Cs2PdH2 [I4/mmm]; GW (G0W0@PBEsol); calculated energy gap 2.23 eV
Au₂SnSb₂ [R3̄m, No. 166]; GGA-PBEsol; C33 97.00 GPa; C44 44.63 GPa; νH 0.392; longitudinal sound velocity vl (polycrystalline) 3.240 km/s; vt (polycrystal) 1.365 km/s; Debye temperature ΘD from the average sound velocity 160.4 K
TiRhCu₂ [P4/mmm, No. 123]; r²SCAN; cell volume per atom 13.1 Å3/atom
Cs₂AuI [Fm3̄m, No. 225]; LDA (VWN); hole eff. mass (directional harmonic avg.) 1.109 m0
Bi₂Se₂ICl [Cm, No. 8]; PET-MAD-S 1.6+D3(BJ) (machine-learned potential); cell volume per atom 32.6 Å3/atom
BaCa₃H₄N₄ [I4mm, No. 107]; HSE06; calculated energy gap 2.88 eV
Ag2CdSnSe4 [I-42m], +1.5% biaxial strain in the (110) plane; HSE06; cell volume per atom 28.7 Å3/atom
KAgZrF₆ [P312, No. 149]; r2SCAN+rVV10; heat of formation -3.19 eV atom⁻¹
SrAg₂Al [R3m, No. 160]; MACE-MPA-0 (machine-learned potential); shear modulus (VRH average) 17.31 GPa; Hill Young's modulus EH 44.69 GPa; C11 80.74 GPa; C12 29.29 GPa; C13 15.14 GPa; C33 51.83 GPa
Sn7GeAs8Se8 [P2], at 2 GPa; rVV10; cell volume per atom 27.8 Å3/atom
TaVMoRu [P4mm, No. 99]; HSE06; calculated energy gap 0.00 eV
c-boron arsenide, +1% biaxial strain in the (110) plane; LDA; strain energy 2.977 meV atom⁻¹; average in-plane normal stress (+ tensile, − compressive) 3.639 GPa
Ta₂SiGe₃ [Cm, No. 8]; GGA-PBEsol; electron-phonon resistivity at 300 K 10.5 micro-ohm cm [experiment: TaGe1.5Si0.5 (alloy, P6222): resistivity 46 μΩ cm (298 K)]
half-Heusler ZnNiSb; rev-vdW-DF2; density of states within about 0.2 eV of the Fermi energy 0.390 states/eV per atom; average vF 8.216 10⁵ m/s; direction-averaged Drude plasma frequency 6.541 eV; direction-averaged ρλ 10.05 10⁻¹⁶ Ω m²
Ti₄NiPd [Cmmm, No. 65]; GGA-PBEsol; Debye temperature ΘD from the average sound velocity 429.3 K
Sr₂MnI₆ [P3̄1m, No. 162]; r2SCAN+rVV10; D_calc 4.384 g cm⁻³; ⟨dNN⟩ 3.019 Å; unit-cell parameter a 7.870 Å; lattice parameter c 7.002 Å; average nearest-neighbor distance at the 6-coordinate Sr site 3.263 Å
TaPtAl [F-43m], -2.4% uniaxial strain along [110]; EAM (force field); strain energy -12.46 meV atom⁻¹; longitudinal stress in uniaxial tension (+) or compression (−) 2.938 GPa
MgNiO2 [I41/amd], -1% biaxial strain in the (001) plane; HSE06 (remark: not the ground state); lowest optical phonon frequency at Γ (imaginary shown as negative) 205.5 1/cm
BaCa₂Pb₃S₆ [C2/m, No. 12]; PET-MAD-S 1.6+D3(BJ) (machine-learned potential); cell volume per atom 26.3 Å3/atom
MoCuNi2 [I4/mmm]; r²SCAN; ρ × λ parallel to the c axis 8.708 10⁻¹⁶ Ω m²
Rh₂PdZn₃ [P4/mmm, No. 123]; r²SCAN; heat of formation -0.52 eV atom⁻¹
Ag₂BaSrSb₂ [P4̄m2, No. 115]; SevenNet-l3i5 (machine-learned potential) (remark: without LO-TO splitting); highest Γ-point phonon frequency 140 1/cm
Sr₂CaIn₃Bi₆ [C2/m, No. 12], +3% shear strain between [001] and [010]; GGA-PBEsol; lowest optical phonon frequency at Γ (imaginary shown as negative) 28.69 1/cm
cadmium metastannate (CdSnO₃) [Cmcm, No. 63]; r2SCAN+rVV10; hole eff. mass (directional harmonic avg.) 2.809 m0